Calculations on Ga5P3As2 (space group R3m) with HSE06 yield a theoretical Eg^dir of 2.058 eV. When GaP0.6As0.4 (alloy, F-43m) is measured, the smallest direct gap is 2.16 eV (polycrystal, 1e+17 carriers per cm³, 300 K, electroreflectance).